{"formula": "reaction Ti(CH3)(Cp)* → Ti(CH3)* + (Cp)* on Si/Ti-terminated C54-TiSi2(131) (axes a < b < c)", "xc": "rev-vdW-DF2", "remark": "this method puts whole depositions too far uphill", "reaction energy with each species adsorbed separately [eV]": 0.89}